| Crystal | Space group | Case | Theory | Remark | Result |
|---|---|---|---|---|---|
| beta-gallia | - | Pd-on-Ga substitution (Pd_Ga), charge 0, spin 1/2, on the Ga site with 6 O at a mean 2.00 Å, about C1 symmetry, nucleus: O with 2 Ga at 1.84 to 1.95 Å and 1 Pd at 2.02 Å, 2.02 Å from the atom with the most spin | r2SCAN on HSE06 geometries | in a test radical the isotropic part was over 25% off the all-electron value | a_iso(¹⁷O) -24.2 MHz; uniaxial hyperfine constant b of the oxygen-17 nucleus (A∥ = a + 2b) -5.02 MHz |
| baddeleyite (zirconium oxide) | - | Ti–vacancy complex (Ti_Zr–V_O), charge -1, spin 1/2, on the O site with 3 Zr at a mean 2.09 Å, about C1 symmetry, nucleus: O with 2 Zr at 2.03 to 2.05 Å and 1 Ti at 2.06 Å, 2.06 Å from the atom with the most spin | r2SCAN on HSE06 geometries | in a test radical the isotropic part was over 25% off the all-electron value | a_iso(¹⁷O) 4.76 MHz; uniaxial hyperfine constant b of the oxygen-17 nucleus (A∥ = a + 2b) -1.72 MHz |
| HfO2 | Pca21 | C on O's site next to a vacancy of O, charge +3, spin 1/2, on the O site with 3 Hf at a mean 2.10 Å and the O site with 4 Hf at a mean 2.18 Å, about C1 symmetry, nucleus: O with 3 Hf at 2.03 to 2.14 Å, 2.66 Å from the atom with the most spin | PBEsol on HSE06 geometries | the electron may be partly the host's own | a_iso(¹⁷O) -12.8 MHz; uniaxial hyperfine constant b of the oxygen-17 nucleus (A∥ = a + 2b) -5.56 MHz; e²qQ/h for ¹⁷O 1.71 MHz; ∫(ρ↑ − ρ↓) dV over the atom's Voronoi cell 0.042 electrons |
| HfZrO4 | Pc | Mg on Hf's site next to Si on Hf's site, polar orthorhombic phase, Hf and Zr in alternate (001) planes, charge -1, spin 1/2, about C1 symmetry, nucleus: O with 2 Hf at 2.08 to 2.15 Å, 1 Zr at 2.20 Å and 1 O at 2.34 Å, 2.34 Å from the atom with the most spin | DD-PBE0 on HSE06 geometries | this charge is never the stable one | a_iso(¹⁷O) -39.4 MHz; uniaxial hyperfine constant b of the oxygen-17 nucleus (A∥ = a + 2b) -37.4 MHz; e²qQ/h for ¹⁷O -2.30 MHz; ∫(ρ↑ − ρ↓) dV over the atom's Voronoi cell 0.223 electrons |
| corundum (aluminium oxide) | - | Ga–Hf complex (Ga_Al–Hf_Al), charge 0, spin 1/2, about C3 symmetry, nucleus: O with 2 Al at 1.80 Å and 1 Hf at 2.04 Å, 2.42 Å from the atom with the most spin, mean of 3 alike | PBEsol on HSE06 geometries | this charge is never the stable one | a_iso(¹⁷O) -49.2 MHz; uniaxial hyperfine constant b of the oxygen-17 nucleus (A∥ = a + 2b) -14.6 MHz; e²qQ/h for ¹⁷O -2.72 MHz; ∫(ρ↑ − ρ↓) dV over the atom's Voronoi cell 0.102 electrons |
| bixbyite indium sesquioxide | - | Pd-on-In substitution (Pd_In), charge 0, spin 1/2, on the In site with 6 O at a mean 2.18 Å, about Ci symmetry, nucleus: O with 1 Pd at 2.06 Å and 3 In at 2.17 to 2.24 Å, 2.06 Å from the atom with the most spin, mean of 2 alike | r2SCAN on HSE06 geometries | in a test radical the isotropic part was over 25% off the all-electron value | a_iso(¹⁷O) -15.2 MHz; uniaxial hyperfine constant b of the oxygen-17 nucleus (A∥ = a + 2b) -3.00 MHz |